Q: What does r2SCAN+U+rVV10 give for V$_2$AtCl$_5$ in Pm?
A: The electron occupation of the 3d subshell per vanadium atom is 3.5, the occupied V 3d band centre relative to the VBM is -2.11 eV, the electron occupation of the 6p subshell per astatine atom is 5.1, the occupied At 6p band centre relative to the VBM is -1.12 eV, the electron occupation of the 3p subshell per chlorine atom is 5.4 and the occupied Cl 3p band centre relative to the VBM is -3.01 eV.

Task: estimate the r2SCAN result for K$_5$CdF$_8$ in I-4.
Answer: calculated band gap in the semiconducting spin channel 6.10 eV

Q: What does r2SCAN give for Mo$_3$Cr$_3$Ga$_2$ in Pmm2?
A: The electron occupation of the 4d subshell per molybdenum atom is 5.3, the occupied Mo 4d band center relative to the Fermi level is -2.60 eV, the electron occupation of the 3d subshell per chromium atom is 5.0, the occupied Cr 3d band center relative to the Fermi level is -2.13 eV, the electron occupation of the 4s subshell per gallium atom is 1.1 and the occupied Ga 4s band center relative to the Fermi level is -7.64 eV.

Q: What does r2SCAN+rVV10 give for MgCdIn$_2$Cl$_6$ in P4mm?
A: The first-neighbor distance r(Mg–Cl) is 2.46 Å, the first-neighbor distance r(Cd–Cl) is 2.50 Å and the first-neighbor distance r(In–Cl) is 3.27 Å.